Calculations on ordered Cs2PdTe1.5Se0.5 in #6 with DFT (PBEsol) yield a ⟨ε_∞⟩ of 7.497 and an isotropically averaged refractive index n(λ → ∞) of 2.738.
Calculations on a neutral vacancy on the silicon sublattice in IrMoSi in #62 (calculated in a cell of 24 atoms) with DFT (PBEsol) yield a D(E) averaged from about 0.4 eV below to about 0.4 eV above E_F of 0.686 states/eV per atom.
Calculations on AuCo4Na3O8 in #44 with HSE06 hybrid DFT yield a cell volume per atom of 10 Å^3/atom.
Calculations on the (100) facet of Hf5N4 in #87 (slab thickness = 3.5 Å) with BEEF-vdW (remark: doubtful: it includes the strain energy of another functional's geometry) yield a surface formation energy of 2.2 J/m2.
With r2SCAN meta-GGA, we obtain for VGeO4 in I41md (remark: doubtful) an electron effective mass of 2.55 m_0.
Calculations on HfIr2Ga in Fmmm with SOGGA yield a cell volume per atom of 15 Å^3/atom.
Calculations on the (010) facet of Pt2Si3Y3 in #63 (slab thickness = 10.3 Å) with DFT (PBEsol) yield a D(E) averaged from about 0.2 eV below to about 0.2 eV above E_F of 0.460 states/eV per atom.
Calculations on a slab model of the (100) surface of GaMnPd2 (~8 Å slab cut parallel to {110} of the tetragonal parent structure, with In occupying the outermost Ga sites) with r2SCAN meta-GGA yield a D(E) averaged from about 0.2 eV below to about 0.2 eV above E_F of 0.455 states/eV per atom and a highest spin magnetic moment among all atomic sites of 4.432 μB.